DFT results

| Compound | Symmetry | Method | Computed VBM–CBM gap [eV] |
|---|---|---|---|
| Ga$_2$SiS | P$\bar{4}$m2, #115 | DD-RSH-CAM with spin-orbit coupling | 1.07 |